First-principles data

formula & space group & functional & remark & energy of mixing from Mg4Au3Ge and Mg4Cu3Ge in the R-3m structure [meV/atom] \\
\hline
monoclinic AuCu₂GeMg₄ & No. 12 & LDA & doubtful: it includes the strain energy of another functional's geometry & -13.47 \\